CuSbTeSe (P3m1, no. 156) | r2SCAN with independent particles and HSE06's gap, where absorption reaches 1 per μm (remark: by direct transitions alone, 0.14 eV above the indirect gap) | photon energy at which the absorption coefficient reaches 1 μm⁻¹ 1.19 eV
ZnTiMoO6 (R3), gap: own, wavelength: 532, thickness: 500 | r2SCAN with independent particles and r2SCANh's gap, where absorption reaches 1 per μm (remark: by direct transitions alone, 0.04 eV above the indirect gap) | photon energy at which the absorption coefficient reaches 1 μm⁻¹ 4.22 eV
Ga₆TeSe₄S₄ (Pmmn, no. 59) | r2SCAN with independent particles and HSE06's gap, where absorption reaches 1 per μm (remark: by direct transitions alone, 0.44 eV above the indirect gap) | photon energy at which the absorption coefficient reaches 1 μm⁻¹ 1.84 eV
InRbBr₂ (Pnma, no. 62) | r2SCAN with independent particles and HSE06's gap, where absorption reaches 1 per μm | photon energy at which the absorption coefficient reaches 1 μm⁻¹ 1.58 eV
monoclinic ZrO₂ | r2SCAN with independent particles and G0W0's gap, where absorption reaches 1 per μm (remark: by direct transitions alone, 0.06 eV above the indirect gap) | photon energy at which the absorption coefficient reaches 1 μm⁻¹ 5.63 eV
Mg2AsI6Br (P-3) | r2SCAN with independent particles and HSE06's gap, where absorption reaches 1 per μm | photon energy at which the absorption coefficient reaches 1 μm⁻¹ 3.41 eV
schiavinatoite (NbBO₄), gap: HSE06, wavelength: 400, thickness: 500 | r2SCAN with independent particles and HSE06's gap, where absorption reaches 1 per μm (remark: by direct transitions alone, 0.21 eV above the indirect gap) | photon energy at which the absorption coefficient reaches 1 μm⁻¹ 4.45 eV
CuNb2HS4 (Pmma) | r2SCAN with independent particles and HSE06's gap, where absorption reaches 1 per μm (remark: by direct transitions alone, 0.80 eV above the indirect gap) | photon energy at which the absorption coefficient reaches 1 μm⁻¹ 1.79 eV
BaSr7Ac8Ga8Ti8O48 (F-43m), gap: own, wavelength: 266, thickness: 500 | r2SCAN with independent particles and PBE0's gap, where absorption reaches 1 per μm | photon energy at which the absorption coefficient reaches 1 μm⁻¹ 5.76 eV
LiGaWMo2O8 (Cmc21), gap: HSE06, wavelength: 633, thickness: 500 | r2SCAN with independent particles and HSE06's gap, where absorption reaches 1 per μm | photon energy at which the absorption coefficient reaches 1 μm⁻¹ 2.62 eV
Ta₂YO₅N (Pc, no. 7), gap: HSE06, wavelength: 589, thickness: 500 | r2SCAN with independent particles and HSE06's gap, where absorption reaches 1 per μm | photon energy at which the absorption coefficient reaches 1 μm⁻¹ 4.25 eV
MoNbO₄ (P2₁2₁2, no. 18) | r2SCAN+U with independent particles and r2SCAN+U's gap, where absorption reaches 1 per μm (remark: by direct transitions alone, 0.28 eV above the indirect gap) | photon energy at which the absorption coefficient reaches 1 μm⁻¹ 1.77 eV
UKS₃ (Cmcm, no. 63) | r2SCAN with independent particles and HSE06's gap, where absorption reaches 1 per μm | photon energy at which the absorption coefficient reaches 1 μm⁻¹ 2.20 eV
Rb₂Te₂ (Pbam, no. 55) | r2SCAN+rVV10 with independent particles and HSE06's gap, where absorption reaches 1 per μm (remark: by direct transitions alone, 0.39 eV above the indirect gap) | photon energy at which the absorption coefficient reaches 1 μm⁻¹ 1.30 eV
Pr₂K₄Se₃S₄ (P2, no. 3) | r2SCAN+rVV10 with independent particles and HSE06's gap, where absorption reaches 1 per μm (remark: by direct transitions alone, 0.28 eV above the indirect gap) | photon energy at which the absorption coefficient reaches 1 μm⁻¹ 1.93 eV
Cu₄Ge₂HI₄Cl (P3̄m1, no. 164) | r2SCAN with independent particles and HSE06's gap, where absorption reaches 1 per μm | photon energy at which the absorption coefficient reaches 1 μm⁻¹ 1.45 eV
HfBaTe₃ (Pnma, no. 62), gap: HSE06, wavelength: 248, thickness: 500 | r2SCAN+rVV10 with independent particles and HSE06's gap, where absorption reaches 1 per μm | photon energy at which the absorption coefficient reaches 1 μm⁻¹ 0.35 eV
Ti₂O₃ (Pbcn, no. 60) | r2SCAN+U with independent particles and r2SCAN+U's gap, where absorption reaches 1 per μm (remark: by direct transitions alone, 0.06 eV above the indirect gap) | photon energy at which the absorption coefficient reaches 1 μm⁻¹ 1.27 eV
Y₄Si₃H₄Br₄F₁₀ (C2/m, no. 12) | r2SCAN with independent particles and HSE06's gap, where absorption reaches 1 per μm (remark: by direct transitions alone, 0.14 eV above the indirect gap) | photon energy at which the absorption coefficient reaches 1 μm⁻¹ 3.19 eV
RhVO4 (C2/m) | r2SCAN+U with independent particles and r2SCAN+U's gap, where absorption reaches 1 per μm (remark: by direct transitions alone, 0.14 eV above the indirect gap) | photon energy at which the absorption coefficient reaches 1 μm⁻¹ 1.47 eV
Fe₅O₆ (P2₁/c, no. 14) | r2SCAN+U with independent particles and r2SCAN+U's gap, where absorption reaches 1 per μm | photon energy at which the absorption coefficient reaches 1 μm⁻¹ 1.48 eV
K2Te2 (Pbam) | r2SCAN+rVV10 with independent particles and HSE06's gap, where absorption reaches 1 per μm (remark: by direct transitions alone, 0.68 eV above the indirect gap) | photon energy at which the absorption coefficient reaches 1 μm⁻¹ 2.16 eV
HgLu₂S₄ (Fd3̄m, no. 227), gap: HSE06, wavelength: 589, thickness: 500 | r2SCAN with independent particles and HSE06's gap, where absorption reaches 1 per μm | photon energy at which the absorption coefficient reaches 1 μm⁻¹ 1.25 eV
TiMgRb₃Br₉ (P3m1, no. 156) | r2SCAN with independent particles and HSE06's gap, where absorption reaches 1 per μm (remark: by direct transitions alone, 0.09 eV above the indirect gap) | photon energy at which the absorption coefficient reaches 1 μm⁻¹ 2.25 eV
AgCa₂O₃ (Aem2, no. 39) | r2SCAN with independent particles and HSE06's gap, where absorption reaches 1 per μm (remark: by direct transitions alone, 0.03 eV above the indirect gap) | photon energy at which the absorption coefficient reaches 1 μm⁻¹ 1.04 eV
Ca2FeOsO6 (Cm), gap: own, wavelength: 589, thickness: 50 | r2SCAN+U with independent particles and r2SCAN+U's gap, where absorption reaches 1 per μm (remark: by direct transitions alone, 0.08 eV above the indirect gap) | photon energy at which the absorption coefficient reaches 1 μm⁻¹ 1.30 eV
Mg3P2 (P-3m1) | r2SCAN with independent particles and G0W0's gap, where absorption reaches 1 per μm (remark: by direct transitions alone, 1.01 eV above the indirect gap) | photon energy at which the absorption coefficient reaches 1 μm⁻¹ 3.27 eV
Al₄Mg₃C₄S (P6₃/mmc, no. 194), gap: HSE06, wavelength: 633, thickness: 500 | r2SCAN with independent particles and HSE06's gap, where absorption reaches 1 per μm (remark: by direct transitions alone, 1.36 eV above the indirect gap) | photon energy at which the absorption coefficient reaches 1 μm⁻¹ 3.88 eV
Ti₂PdBa₆O₁₁ (Immm, no. 71), gap: HSE06, wavelength: 589, thickness: 500 | r2SCAN with independent particles and HSE06's gap, where absorption reaches 1 per μm (remark: by direct transitions alone, 1.22 eV above the indirect gap) | photon energy at which the absorption coefficient reaches 1 μm⁻¹ 3.12 eV
K₂Se₅ (C2/m, no. 12), gap: HSE06, wavelength: 589, thickness: 100 | r2SCAN with independent particles and HSE06's gap, where absorption reaches 1 per μm (remark: 0.32 eV above the gap) | photon energy at which the absorption coefficient reaches 1 μm⁻¹ 1.38 eV
VTiO₃ (R3c, no. 161) | r2SCAN+U with independent particles and r2SCAN+U's gap, where absorption reaches 1 per μm (remark: by direct transitions alone, 0.33 eV above the indirect gap) | photon energy at which the absorption coefficient reaches 1 μm⁻¹ 1.12 eV
Ga₂As₂HBr (P3m1, no. 156) | r2SCAN with independent particles and HSE06's gap, where absorption reaches 1 per μm | photon energy at which the absorption coefficient reaches 1 μm⁻¹ 2.04 eV